Calculated properties

With r2SCAN+U, we obtain for Cu1 O2 Ti1 (Imma) a magnetic moment of 0.00 μB/atom.
With r2SCAN+U, we obtain for Fe1 O5 Sc1 Zn2 (P2/m) a magnetic moment of 0.00 μB/atom.
Calculations on Ba1 La1 Nb1 O5 (P4/nmm) with r2SCAN+rVV10 yield a magnetic moment of 0.00 μB/atom.
Calculations on Co1 F3 (I4₁/a) with r2SCAN+U yield a magnetic moment of 0.00 μB/atom.
Calculations on Ba1 K1 La1 O9 Re1 Ti2 (P3m1) with HSE06 yield a magnetic moment of 0.00 μB/atom.
With r2SCAN+rVV10, we obtain for Ga1 O6 Sb1 Ti1 (Imm2) a magnetic moment of 0.00 μB/atom.
Calculations on Ca1 Fe3 La2 Ru3 Si6 (I4̄m2) with r2SCAN yield a magnetic moment of 0.00 μB/atom.
Calculations on B3 Cr5 (I4/mcm) with r2SCAN yield a magnetic moment of 0.00 μB/atom.
Calculations on Ge1 Mg1 O6 Te1 (P312) with r2SCAN+U+rVV10 yield a magnetic moment of 0.00 μB/atom.
Calculations on Ga2 Mg3 N4 (P4₂/n) with r2SCAN yield a magnetic moment of 0.00 μB/atom.
Calculations on Ag5 Ge2 In2 Na1 O10 (C2/m) with r2SCAN yield a magnetic moment of 0.00 μB/atom.
With r2SCAN, we obtain for In2 Ni1 Pd5 (I4mm) a magnetic moment of 0.00 μB/atom.
Calculations on CoFeF6 (P6/m) with r2SCAN+U (remark: the magnetic order is undecided) yield a magnetic moment of 0.04 μB/atom.
With r2SCAN+rVV10, we obtain for Ag2 Se5 Ta2 (P2₁/c) (remark: the magnetic order is undecided) a magnetic moment of 0.17 μB/atom.
Calculations on In3 N4 Y1 (P2/m) with r2SCAN yield a magnetic moment of 0.00 μB/atom.
Calculations on Co1 O3 Sb1 (P4/nmm) with r2SCAN+U+rVV10 yield a magnetic moment of 0.00 μB/atom.
Calculations on LaMg3InAs4 (P2/m) with r2SCAN+rVV10 yield a magnetic moment of 0.00 μB/atom.
Calculations on Bi2 Cu2 Se5 (P6₃/mmc) with r2SCAN+rVV10 yield a magnetic moment of 0.00 μB/atom.
With r2SCAN, we obtain for Pt1 Sn3 Ta2 (I4/mmm) a magnetic moment of 0.00 μB/atom.
Calculations on Al2ZrS5 (I-4m2) with r2SCAN+rVV10 yield a magnetic moment of 0.00 μB/atom.
Calculations on Ba2 Cu1 Se3 (P4/mmm) with r2SCAN yield a magnetic moment of 0.00 μB/atom.
With r2SCAN, we obtain for lithiated spinel LiVO₂ (remark: the magnetic order is undecided) a magnetic moment of 0.00 μB/atom.
With HSE06, we obtain for Co1 Ni3 O4 (I4/mmm) a magnetic moment of 0.00 μB/atom.
With r2SCAN, we obtain for FeNi2Au (I4/mmm) (remark: the magnetic order is undecided) a magnetic moment of 1.11 μB/atom.
Calculations on Co6 In1 N3 (Cmcm) with r2SCAN (remark: the magnetic order is undecided) yield a magnetic moment of 1.01 μB/atom.
Calculations on Mo2 O3 (Pbca) with r2SCAN+U yield a magnetic moment of 0.00 μB/atom.
With r2SCAN+rVV10, we obtain for Cl1 Cu1 Hg1 P1 (P2/m) a magnetic moment of 0.00 μB/atom.
With r2SCAN, we obtain for B5 Mn2 (P6₃/mmc) a magnetic moment of 0.00 μB/atom.
Calculations on Ga1 Mn2 Ni1 (I4/mmm) with r2SCAN (remark: the magnetic order is undecided) yield a magnetic moment of 0.00 μB/atom.
Calculations on Cr3Ni3Pd (Pbcm) with r2SCAN yield a magnetic moment of 0.00 μB/atom.
With r2SCAN+rVV10, we obtain for Bi4 O5 S1 (C2/m) a magnetic moment of 0.00 μB/atom.
Calculations on C1 Mg1 (Pma2) with r2SCAN+rVV10 yield a magnetic moment of 0.00 μB/atom.